DFT results

| Formula | Space group | Case | Functional | Remark | Ionization potential (IP) [eV] | lab value |
|---|---|---|---|---|---|---|
| LiBa2AgP2 | P-6m2 | (11-20) surface, 4.4 Å film | r²SCAN+D3(BJ)-ATM+SOC | - | 2.62 | - |
| Br4CrLi | P2/m | 2D form, 2 monolayers | vdW-DF-C09 | - | 5.97 | - |
| Ba2CdB2O6 | - | (100) film, about 8 Å thick, with Pb for the outermost Ba | EV93 | - | 4.87 | - |
| rubidium calcium trichloride (RbCaCl3) | P4/mbm | (100) face, slab thickness = 3.7 Å | PBEsol | - | 6.57 | - |
| CoCuH6K2 | - | (11-20) slab, thickness t ≈ 11 Å (ordered-cell indices), F substitution at the outermost H sites | r2SCAN | - | 4.53 | - |
| AlAsSSi | - | 2D form | r2SCAN | doubtful | 6.02 | - |
| gallium monosulfide (GaS) | Pnnm | (100) face, slab thickness = 10.4 Å | r²SCAN+D3(BJ) | - | 5.86 | GaS (P63/mmc): ionisation energy 6.5 eV |
| MoO6Sc2(001) surface | P4_2/mnm | slab thickness = 13.9 Å | HSE06 | - | 5.14 | - |
| K2PbSnAs2 | P3m1 | (11-20) surface, 6.3 Å film | HSE06 | - | 3.58 | - |
| Ga4AlN3P2 | C2 | (100) surface, 11.5 Å film | PBEsol | - | 5.37 | - |
| BrIS2Sc2 | - | 2D form | r2SCAN | doubtful | 6.54 | - |
| CaClNSr(11-20) surface | R3m | slab thickness = 3.7 Å | PBEsol | - | 2.58 | - |